Compound, Symmetry, System, Method, Result
Hf4Sn2CN, P-3m1, -, DFT (PBEsol), net magnetic moment μ 0.00 μ_B/atom
PdCaBa4Si8B4O28, Fmm2, -, r2SCAN meta-GGA, mass density 3.83 g cm⁻³; formation energy with respect to competing phases 12 meV/atom; crystal binding energy relative to isolated atoms 6.37 eV/atom
Te6O11Cl2, Cmcm, Br replacing O, the study of a defect in DD-RSH-CAM (with r2SCAN+rVV10's lattice and size correction), donor ionisation energy E_C − E_D calculated with DD-RSH-CAM 2.26 eV; acceptor charge transition level (CTL) of the defect above E_V in DD-RSH-CAM 2.84 eV; DD-RSH-CAM depth of the defect's deepest level from the nearer band edge 2.26 eV
PdMn5S8, F-43m, (100) surface plane, r2SCAN meta-GGA, r2SCAN-calculated energy of nondissociative adsorption of CH4 -0.07 eV